Relaxed structures from a DFT study of interstitial Na at the perfect screw dislocation in CdTe (F-43m)

They can include metastable forms and reference structures, such as a clean host or a free molecule. Learned potentials proposed many of the starting structures, and made any amorphous part.

The defect in the dipole's cell (Cd288NaTe288, charge +1), relaxed in r2SCAN:
577
Lattice="24.4714 -22.6404 2.3182 23.7863 22.6404 -2.3204 0 0 18.5481" pbc="T T T"
Cd 33.029 11.857 -0.9
Cd 30.328 8.091 -0.81
Cd 16.956 11.664 -0.848
Te 16.983 14.493 -0.827
Te 27.666 7.112 -0.674
Cd 22.301 7.968 -0.657
Te 22.313 10.806 -0.655
Te 30.347 10.921 -0.732
Cd 24.979 11.779 -0.627
Cd 19.631 15.473 -0.55
Te 24.976 14.615 -0.474
Cd 27.641 15.592 -0.524
Te 19.634 18.308 -0.309
Te 27.584 18.421 -0.232
Cd 22.273 19.328 -0.17
Te 2.273 -0.47 0.243
Cd 45.137 0.413 0.347
Cd 4.931 0.511 0.287
Cd 14.453 -3.309 0.479
Te 42.474 -0.58 0.501
Te 10.292 -0.439 0.507
Te 36.093 -4.144 0.559
Te 4.893 3.337 0.55
Cd 7.559 4.289 0.748
Cd 39.758 4.199 0.791
Te 7.562 7.124 0.801
Cd 37.121 0.428 0.899
Cd 36.042 -6.997 0.981
Te 37.076 3.26 1.04
Te 39.733 7.034 0.981
Cd 10.248 8.017 1.077
Cd 34.375 8.044 1.246
Cd 12.912 11.82 1.151
Te 12.938 3.244 1.287
Te 15.608 7.011 1.343
Cd 11.917 -6.959 1.406
Cd 12.915 0.408 1.396
Te 34.369 10.882 1.391
Cd 15.623 4.17 1.528
Cd 31.654 4.344 1.517
Te 31.681 7.167 1.497
Cd 18.286 7.941 1.55
Te 18.29 10.778 1.503
Te 9.246 -7.945 1.609
Cd 28.997 11.833 1.607
Te 11.931 -4.125 1.724
Te 34.381 -0.196 1.684
Te 20.987 3.242 1.728
Te 29.006 3.355 1.732
Te 23.653 7.053 1.668
Cd 26.318 8.027 1.653
Te 26.329 10.862 1.686
Cd 20.958 11.737 1.656
Te 18.345 -0.573 1.849
Cd 23.65 4.219 1.786
Te 20.952 14.574 1.788
Te 28.995 14.667 1.777
Cd 23.618 15.541 1.85
Cd 38.609 -3.368 1.908
Cd 29.001 0.533 1.944
Cd 6.46 -3.235 1.977
Cd 34.092 -2.93 1.98
Te 26.363 -0.468 2.041
Cd 21.003 0.411 1.971
Cd 26.222 19.355 2.109
Te 23.56 18.37 2.151
Te 23.829 -4.28 2.462
Cd 18.519 -3.355 2.514
Cd 26.464 -3.278 2.455
Te 31.758 -4.23 2.601
Te 46.502 -0.515 2.642
Te 6.277 -0.446 2.586
Cd 0.911 0.47 2.58
Cd 23.998 -18.421 2.836
Cd 23.942 -7.104 2.773
Te 15.866 -4.302 2.804
Cd 8.924 0.533 2.831
Te 21.328 -19.395 2.909
Te 26.668 -11.783 2.945
Te 21.278 -8.068 2.85
Te 29.336 -7.984 2.854
Cd 41.063 0.36 2.857
Te 23.992 -15.586 2.963
Cd 26.664 -14.621 2.971
Cd 21.294 -10.901 2.978
Cd 29.34 -10.827 3.029
Cd 32.028 -7.088 2.992
Cd 18.627 -14.679 3.091
Te 18.622 -11.845 3.148
Cd 15.921 -7.121 3.104
Te 38.415 -0.687 3.138
Te 41.079 3.203 3.086
Te 8.914 3.357 3.077
Te 34.715 -11.778 3.242
Te 37.38 -7.979 3.34
Cd 38.393 8.018 3.318
Cd 35.732 4.232 3.396
Te 11.589 7.055 3.42
Cd 13.254 -10.807 3.506
Te 35.72 7.07 3.537
Te 14.263 10.823 3.487
Cd 11.589 4.212 3.571
Cd 14.269 7.981 3.635
Te 13.252 -7.97 3.68
Cd 33.033 11.848 3.733
Cd 40.11 -7.223 3.779
Te 14.3 -0.661 3.841
Te 33.018 3.457 3.835
Cd 30.339 8.075 3.842
Cd 16.943 11.722 3.811
Te 16.955 3.198 3.872
Te 19.63 7.004 3.88
Te 30.352 10.909 3.91
Te 16.941 14.556 3.856
Cd 7.885 -7.024 3.954
Cd 32.932 0.664 4.024
Cd 19.623 4.166 4.025
Te 27.673 7.107 3.969
Cd 22.296 7.975 3.978
Te 22.306 10.814 3.976
Cd 24.974 11.782 4.009
Te 40.043 -4.449 4.078
Cd 16.946 0.352 4.119
Te 25.008 3.295 4.114
Cd 27.666 4.276 4.061
Cd 19.598 15.516 4.105
Cd 27.635 15.59 4.111
Cd 10.463 -3.178 4.171
Te 24.968 14.618 4.159
Te 7.819 -4.186 4.259
Cd 42.684 -3.471 4.27
Te 22.375 -0.519 4.317
Te 30.342 -0.42 4.291
Cd 25.028 0.467 4.357
Te 19.508 18.357 4.378
Te 27.578 18.419 4.401
Cd 22.185 19.306 4.474
Te 19.867 -4.307 4.849
Te 27.782 -4.252 4.806
Cd 22.519 -3.326 4.782
Cd 30.377 -3.202 4.864
Te 2.269 -0.475 4.872
Cd 4.928 0.507 4.92
Cd 45.138 0.396 5.002
Te 25.348 -19.343 5.146
Te 25.293 -8.036 5.104
Cd 14.453 -3.309 5.116
Te 42.435 -0.608 5.145
Te 10.292 -0.441 5.144
Cd 19.967 -18.467 5.24
Cd 28.017 -18.372 5.19
Cd 19.937 -7.129 5.167
Cd 27.961 -7.08 5.151
Te 4.891 3.333 5.186
Te 28.018 -15.536 5.292
Cd 22.637 -14.669 5.287
Te 22.638 -11.833 5.295
Cd 25.307 -10.871 5.256
Te 33.446 -7.944 5.331
Te 19.964 -15.632 5.397
Cd 30.691 -14.576 5.426
Te 30.709 -11.735 5.359
Te 17.27 -8.068 5.415
Te 36.411 -4.155 5.44
Cd 39.724 4.204 5.403
Cd 7.557 4.287 5.384
Te 7.561 7.122 5.438
Cd 17.277 -10.9 5.476
Cd 33.395 -10.799 5.538
Cd 37.054 0.369 5.538
Te 39.725 7.036 5.614
Cd 36.131 -6.961 5.689
Te 37.063 3.219 5.676
Cd 10.246 8.019 5.714
Te 14.594 -11.788 5.796
Cd 12.942 11.744 5.804
Te 12.938 3.243 5.923
Cd 34.378 8.04 5.88
Cd 11.917 -6.963 6.043
Cd 12.915 0.408 6.032
Te 15.606 7.012 5.978
Te 34.37 10.877 6.026
Te 31.691 7.143 6.149
Te 18.29 10.783 6.134
Te 9.247 -7.953 6.245
Cd 15.623 4.171 6.162
Cd 31.678 4.317 6.206
Cd 18.283 7.945 6.182
Cd 28.996 11.832 6.241
Na 40.206 -2.519 6.343
Te 34.344 -0.319 6.28
Te 23.651 7.056 6.301
Cd 26.317 8.028 6.29
Te 26.327 10.863 6.321
Cd 20.957 11.747 6.288
Te 11.931 -4.129 6.361
Cd 34.092 -3.105 6.415
Te 20.986 3.246 6.36
Te 29.02 3.347 6.384
Cd 23.648 4.222 6.42
Te 20.952 14.586 6.413
Te 28.992 14.666 6.411
Te 18.346 -0.57 6.483
Cd 23.621 15.547 6.487
Cd 6.454 -3.236 6.612
Cd 21.003 0.415 6.606
Cd 29.026 0.526 6.624
Te 26.388 -0.478 6.695
Cd 26.212 19.357 6.736
Te 23.548 18.376 6.771
Te 23.87 -4.272 7.119
Cd 26.523 -3.288 7.15
Te 31.731 -4.253 7.189
Cd 18.518 -3.353 7.152
Te 6.274 -0.447 7.221
Cd 0.914 0.463 7.21
Te 46.506 -0.525 7.282
Cd 23.948 -7.098 7.413
Te 15.867 -4.302 7.441
Te 21.309 -19.41 7.545
Cd 23.984 -18.433 7.473
Te 21.284 -8.065 7.488
Te 29.33 -7.999 7.487
Cd 8.921 0.531 7.466
Te 23.985 -15.596 7.6
Cd 26.657 -14.63 7.607
Te 26.662 -11.791 7.58
Cd 21.294 -10.898 7.615
Cd 32.02 -7.105 7.598
Cd 41.108 0.494 7.566
Cd 18.622 -14.679 7.725
Cd 29.334 -10.841 7.662
Cd 15.921 -7.121 7.742
Te 41.062 3.293 7.732
Te 8.912 3.354 7.713
Te 18.622 -11.845 7.784
Te 34.72 -11.776 7.885
Cd 37.49 -3.31 7.887
Te 38.329 -0.498 7.922
Te 37.439 -8.051 7.999
Cd 35.729 4.221 8.027
Cd 38.389 8.011 7.959
Cd 13.255 -10.81 8.143
Te 11.588 7.052 8.057
Cd 11.588 4.209 8.208
Te 35.716 7.06 8.172
Te 14.274 10.801 8.154
Te 13.253 -7.972 8.317
Cd 14.274 7.96 8.283
Cd 16.949 11.724 8.442
Cd 33.033 11.848 8.366
Cd 40.085 -7.107 8.481
Te 14.298 -0.661 8.476
Te 16.953 3.2 8.507
Te 33.055 3.34 8.488
Te 19.628 7.006 8.511
Cd 30.338 8.076 8.478
Te 30.352 10.908 8.545
Te 16.952 14.563 8.495
Cd 7.883 -7.027 8.588
Te 27.672 7.106 8.604
Cd 22.293 7.98 8.61
Te 22.305 10.818 8.606
Cd 24.973 11.785 8.643
Cd 33.037 0.516 8.721
Te 25.005 3.295 8.747
Cd 19.62 4.167 8.657
Cd 27.663 4.275 8.701
Cd 19.617 15.5 8.746
Cd 27.635 15.595 8.745
Cd 10.459 -3.181 8.806
Cd 16.943 0.353 8.753
Te 24.968 14.621 8.794
Te 40.066 -4.291 8.94
Te 7.815 -4.189 8.893
Te 22.377 -0.519 8.95
Te 30.395 -0.437 8.956
Cd 25.03 0.468 8.993
Te 27.571 18.424 9.03
Cd 42.751 -3.333 9.104
Te 19.577 18.333 9.081
Cd 22.235 19.325 9.122
Cd 22.522 -3.326 9.418
Te 19.87 -4.305 9.485
Te 27.923 -4.224 9.474
Te 2.269 -0.473 9.506
Cd 30.575 -3.204 9.581
Cd 45.152 0.436 9.626
Cd 4.928 0.506 9.556
Te 25.312 -8.021 9.74
Te 25.344 -19.348 9.779
Cd 28.013 -18.376 9.824
Cd 19.938 -7.127 9.803
Cd 27.978 -7.056 9.788
Cd 14.45 -3.31 9.751
Te 42.481 -0.554 9.777
Te 10.289 -0.444 9.781
Te 4.889 3.332 9.821
Cd 19.984 -18.446 9.883
Te 28.014 -15.541 9.928
Cd 22.645 -14.656 9.923
Te 22.649 -11.82 9.931
Cd 25.319 -10.857 9.893
Te 19.97 -15.613 10.032
Te 30.7 -11.745 9.995
Te 33.407 -7.954 9.973
Cd 7.556 4.282 10.02
Cd 30.687 -14.585 10.063
Cd 17.276 -10.9 10.113
Te 17.272 -8.068 10.052
Cd 39.747 4.236 10.115
Te 7.559 7.117 10.075
Cd 33.38 -10.805 10.175
Cd 36.135 -7.154 10.315
Te 36.294 -4.303 10.268
Te 39.735 7.066 10.262
Te 14.593 -11.793 10.433
Cd 37.052 0.526 10.389
Te 37.058 3.335 10.364
Cd 10.244 8.011 10.35
Cd 34.374 8.039 10.513
Cd 12.933 11.721 10.465
Te 12.937 3.241 10.56
Te 15.608 7.004 10.627
Cd 11.918 -6.964 10.678
Cd 12.911 0.405 10.668
Te 34.368 10.877 10.661
Cd 15.623 4.164 10.803
Cd 31.69 4.292 10.812
Te 31.693 7.124 10.774
Cd 18.284 7.941 10.816
Te 18.294 10.779 10.765
Te 9.248 -7.954 10.878
Te 23.649 7.056 10.93
Cd 26.314 8.029 10.922
Cd 20.963 11.737 10.928
Cd 28.995 11.837 10.872
Te 11.929 -4.13 10.994
Te 34.42 -0.424 11.048
Te 20.982 3.243 10.991
Te 29.025 3.339 11.015
Te 26.328 10.864 10.952
Te 28.995 14.671 11.043
Te 18.341 -0.571 11.117
Cd 23.643 4.222 11.051
Te 20.961 14.574 11.058
Cd 23.624 15.55 11.126
Cd 6.449 -3.236 11.246
Cd 20.998 0.413 11.236
Te 26.396 -0.476 11.326
Cd 29.042 0.518 11.27
Cd 38.738 -3.437 11.435
Te 23.567 18.378 11.424
Cd 26.226 19.362 11.378
Te 23.889 -4.266 11.746
Cd 18.513 -3.353 11.783
Cd 26.546 -3.288 11.762
Cd 0.925 0.473 11.848
Te 31.964 -4.19 11.91
Te 46.52 -0.509 11.907
Te 6.272 -0.448 11.858
Cd 23.955 -7.092 12.046
Cd 24.004 -18.412 12.11
Te 21.291 -8.057 12.123
Te 29.347 -7.975 12.122
Te 15.862 -4.303 12.076
Cd 34.562 -3.094 12.116
Cd 8.92 0.529 12.105
Te 21.329 -19.377 12.183
Te 23.995 -15.578 12.236
Cd 26.667 -14.614 12.244
Te 26.674 -11.776 12.217
Cd 41.083 0.382 12.164
Cd 21.303 -10.89 12.252
Cd 29.345 -10.817 12.297
Cd 32.026 -7.042 12.26
Cd 18.635 -14.663 12.369
Te 18.629 -11.831 12.422
Cd 15.92 -7.122 12.378
Te 41.095 3.224 12.374
Te 8.911 3.352 12.35
Te 34.711 -11.785 12.52
Te 38.462 -0.676 12.479
Cd 38.395 8.026 12.61
Te 37.433 -8.081 12.68
Cd 35.701 4.282 12.713
Te 11.586 7.047 12.694
Cd 13.254 -10.811 12.78
Cd 11.587 4.204 12.846
Te 35.711 7.108 12.827
Te 14.275 10.791 12.808
Cd 14.271 7.951 12.931
Te 13.252 -7.973 12.954
Cd 33.031 11.849 13.002
Te 14.295 -0.663 13.113
Te 16.952 3.195 13.148
Te 33.035 3.372 13.132
Te 19.632 6.994 13.142
Cd 30.336 8.079 13.093
Cd 16.961 11.681 13.091
Cd 40.102 -7.2 13.155
Cd 7.887 -7.025 13.222
Te 27.67 7.108 13.235
Cd 22.297 7.968 13.246
Te 22.315 10.805 13.241
Te 30.349 10.912 13.174
Te 16.969 14.513 13.164
Cd 19.621 4.157 13.292
Cd 27.66 4.276 13.324
Cd 24.979 11.783 13.278
Cd 10.461 -3.18 13.44
Cd 16.941 0.348 13.39
Cd 33.03 0.553 13.354
Te 25 3.299 13.378
Te 24.98 14.618 13.426
Cd 19.622 15.496 13.387
Cd 27.644 15.596 13.381
Te 7.817 -4.187 13.523
Te 22.37 -0.516 13.581
Te 30.396 -0.445 13.599
Cd 25.023 0.471 13.614
Te 40.128 -4.391 13.651
Te 19.588 18.321 13.726
Te 27.593 18.425 13.664
Cd 42.748 -3.337 13.751
Cd 22.235 19.322 13.77
Cd 22.516 -3.324 14.033
Te 19.865 -4.305 14.114
Te 27.913 -4.225 14.104
Te 2.273 -0.469 14.147
Cd 30.57 -3.238 14.185
Cd 4.932 0.51 14.196
Cd 45.169 0.431 14.262
Te 25.353 -19.339 14.417
Te 25.31 -8.021 14.376
Cd 19.94 -7.126 14.438
Cd 27.975 -7.054 14.42
Cd 14.447 -3.311 14.387
Te 42.51 -0.56 14.405
Te 10.288 -0.444 14.419
Cd 19.982 -18.449 14.526
Cd 28.021 -18.371 14.462
Cd 25.319 -10.857 14.529
Te 36.099 -4.149 14.514
Te 4.894 3.337 14.459
Te 28.017 -15.536 14.565
Cd 22.647 -14.656 14.562
Te 22.65 -11.82 14.568
Te 30.699 -11.74 14.631
Te 33.384 -7.958 14.614
Te 19.973 -15.615 14.672
Cd 30.689 -14.58 14.699
Te 17.273 -8.063 14.689
Cd 39.754 4.2 14.717
Cd 7.56 4.289 14.658
Te 7.563 7.125 14.712
Cd 17.28 -10.894 14.752
Cd 33.381 -10.808 14.813
Cd 36.056 -6.988 14.888
Cd 37.058 0.431 14.865
Te 39.734 7.037 14.896
Te 37.071 3.263 14.963
Cd 10.249 8.02 14.986
Te 14.596 -11.779 15.075
Cd 12.921 11.804 15.073
Te 12.936 3.238 15.199
Cd 34.366 8.062 15.17
Cd 11.916 -6.963 15.315
Cd 12.911 0.403 15.307
Te 15.609 6.998 15.271
Te 34.365 10.896 15.305
Cd 15.622 4.158 15.446
Cd 31.653 4.339 15.429
Te 31.679 7.163 15.407
Te 18.315 10.74 15.404
Te 9.246 -7.952 15.515
Cd 18.295 7.907 15.457
Cd 28.995 11.837 15.508
Te 11.926 -4.129 15.632
Te 20.981 3.245 15.631
Te 29.008 3.344 15.646
Te 23.65 7.056 15.572
Cd 26.315 8.03 15.556
Te 26.328 10.865 15.592
Cd 20.976 11.718 15.564
Te 34.417 -0.449 15.659
Cd 23.644 4.222 15.687
Te 20.985 14.552 15.683
Te 28.994 14.671 15.684
Cd 38.566 -3.327 15.844
Te 18.34 -0.571 15.754
Cd 23.641 15.541 15.761
Cd 6.467 -3.231 15.881
Cd 20.996 0.414 15.87
Cd 29.021 0.519 15.884
Te 26.374 -0.469 15.954
Te 23.603 18.37 16.048
Cd 26.255 19.364 16.011
Te 23.855 -4.274 16.371
Cd 18.512 -3.354 16.416
Cd 26.5 -3.281 16.362
Te 6.275 -0.444 16.498
Cd 0.926 0.469 16.491
Te 31.931 -4.187 16.559
Cd 34.58 -3.192 16.636
Te 46.521 -0.513 16.554
Cd 24.009 -18.411 16.748
Cd 23.951 -7.099 16.682
Te 15.861 -4.302 16.712
Cd 8.921 0.535 16.742
Te 21.339 -19.38 16.822
Te 21.286 -8.063 16.76
Te 29.332 -7.981 16.76
Cd 41.106 0.368 16.769
Te 23.997 -15.578 16.874
Cd 26.668 -14.615 16.881
Te 26.671 -11.777 16.855
Cd 21.299 -10.896 16.889
Cd 29.342 -10.822 16.934
Cd 32.003 -7.031 16.893
Cd 18.627 -14.674 17.005
Cd 15.921 -7.12 17.015
Te 38.451 -0.648 17.049
Te 41.091 3.212 17
Te 8.912 3.358 16.988
Te 18.625 -11.84 17.059
Te 34.717 -11.774 17.155
Te 37.386 -7.988 17.246
Cd 38.395 8.014 17.237
Cd 35.723 4.242 17.307
Te 11.586 7.053 17.33
Cd 13.255 -10.803 17.421
Te 14.256 10.825 17.416
Cd 11.589 4.209 17.482
Te 35.717 7.079 17.452
Te 13.251 -7.967 17.592
Cd 14.263 7.983 17.556
Te 33.021 3.433 17.734
Cd 40.069 -7.152 17.762
Te 14.299 -0.662 17.753
Te 16.957 3.193 17.788
Te 19.635 6.995 17.797
Cd 7.886 -7.024 17.861
Cd 32.99 0.627 17.879
Cd 19.627 4.158 17.939
Cd 16.947 0.346 18.032
Te 24.996 3.299 18.017
Cd 27.654 4.281 17.958
Te 39.996 -4.334 18.104
Cd 10.462 -3.178 18.081
Te 7.819 -4.186 18.167
Te 22.36 -0.518 18.218
Te 30.38 -0.433 18.212
Cd 25.01 0.472 18.249
Cd 42.644 -3.358 18.333
Te 27.819 -4.243 18.717
Cd 22.501 -3.326 18.667
Te 19.853 -4.31 18.751
Cd 30.438 -3.235 18.759
Te 25.299 -8.03 19.016
Te 25.354 -19.342 19.056
Cd 28.021 -18.372 19.1
Cd 19.935 -7.131 19.074
Cd 27.966 -7.071 19.06
Cd 19.977 -18.458 19.157
Te 28.016 -15.537 19.203
Cd 22.643 -14.662 19.199
Te 22.644 -11.826 19.206
Cd 25.314 -10.866 19.168
Te 33.378 -7.966 19.238
Te 19.97 -15.623 19.308
Cd 30.688 -14.583 19.336
Te 30.694 -11.743 19.269
Te 17.269 -8.069 19.325
Cd 17.277 -10.9 19.388
Cd 33.377 -10.818 19.449
Te 14.594 -11.79 19.709
